Simulation summary

crystal	symmetry	system	functional	result
LaNiSb	P6_3/mmc	Bi_{Sb}, 1 in 8	GGA-PBEsol	DOS near EF (about ±0.4 eV) 0.591 states/eV per atom
HfCo6As4	P-6m2	P_{As} (9-fold site), 1 in 12	r²SCAN	DOS near EF (about ±0.4 eV) 0.720 states/eV per atom
BaCuSn	P4/nmm	Zr substituting for Ba, 1 in 8	GGA-PBEsol	DOS near EF (about ±0.4 eV) 0.559 states/eV per atom
Y2ZrPd9	P4/mmm	In substituting for Pd (site 4 of 4), 1 in 18	r2SCAN+D3(BJ)-ATM+SOC	DOS near EF (about ±0.4 eV) 0.185 states/eV per atom
SrCuCrAs2	I-4m2	Ca substituting for Sr, 1 in 5	GGA-PBEsol	DOS near EF (about ±0.4 eV) 0.478 states/eV per atom; spin polarization ratio near the Fermi energy 70.78 %; net spin magnetisation per cell 14.79 μ_B; max. atomic spin moment ms 2.804 μ_B
hafnium(IV) telluride	P6_3mc	neutral Hf_{i}, 24-atom cell	HISS	DOS near EF (about ±0.4 eV) 0.317 states/eV per atom
CrIr2Zn	P4/mmm	neutral V_{Ir}, 32-atom cell	GGA-PBEsol	DOS near EF (about ±0.4 eV) 0.760 states/eV per atom
TiAuAl2	P4/mmm	Zr_{Ti}, 25% Zr	r²SCAN	DOS near EF (about ±0.4 eV) 0.431 states/eV per atom
ZrTi2NiSi4	Pm	neutral V_{Zr}, 32-atom cell	HISS+SOC	DOS near EF (about ±0.4 eV) 0.384 states/eV per atom
Ta3W3S6SbTe5	Cm	far pair	DFT-LDA	DOS near EF (about ±0.4 eV) 0.507 states/eV per atom
Sr4Mg3Al	P4/mmm	-	HSE	DOS near EF (about ±0.4 eV) 0.653 states/eV per atom
AuAg2	Immm	-	r²SCAN	DOS near EF (about ±0.4 eV) 0.266 states/eV per atom
MgNiAu6	P4/mmm	Al_{Mg}, 1 in 4	rev-vdW-DF2	DOS near EF (about ±0.4 eV) 0.483 states/eV per atom
Pt2NiCu2Al7	Cm	neutral V_{Cu} (next to 5 Al and 3 Ni), 36-atom cell	optPBE-vdW	DOS near EF (about ±0.4 eV) 0.432 states/eV per atom
Hf2ZrNb2S10	P3m1	neutral S vacancy (site 6 of 10), 45-atom cell	HSE06+D3(BJ)	DOS near EF (about ±0.4 eV) 0.354 states/eV per atom
Sc5Sn3	P63/mcm	-	HSE	DOS near EF (about ±0.4 eV) 0.485 states/eV per atom
double perovskite NaLaFeWO6	-	-	GGA-PBEsol	DOS near EF (about ±0.4 eV) 0.254 states/eV per atom; spin polarization ratio near the Fermi energy -99.51 %; max. atomic spin moment ms 3.476 μ_B
hcp elemental ruthenium	P6_3/mmc	substitutional vanadium dopant, 2.78% V	GGA-PBEsol	DOS near EF (about ±0.4 eV) 0.809 states/eV per atom
Pd6Au4MgAl	Amm2	-	r2SCAN-L	DOS near EF (about ±0.4 eV) 0.314 states/eV per atom
CsCl-type rhodium aluminide	-	Pt_{Rh}, 1 in 16	AM05	DOS near EF (about ±0.4 eV) 0.389 states/eV per atom
CaPd6In6	C2/m	neutral In-on-Pd antisite (site 1 of 2), 26-atom cell	r²SCAN	DOS near EF (about ±0.4 eV) 0.418 states/eV per atom
Ca6Sc2N2BiSb3	C2	-	GAM	DOS near EF (about ±0.4 eV) 0.130 states/eV per atom; ΔE_mix vs. Immm Ca3ScNSb2 and Immm Ca3ScNBi2 2.508 meV/atom
BaPtZnIn	R3m	Al_{Pt}, 1 in 8	r2SCAN+rVV10	DOS near EF (about ±0.4 eV) 0.520 states/eV per atom
Co2NbGe2	I4/mmm	-	GGA-PBEsol	DOS near EF (about ±0.4 eV) 0.754 states/eV per atom; Hill shear modulus 78.65 GPa; VRH-averaged elastic modulus E 208.3 GPa; Poisson's ratio (Hill) 0.324; longitudinal wave velocity of the polycrystalline aggregate 5.884 km s⁻¹; polycrystalline transverse sound velocity 3.001 km s⁻¹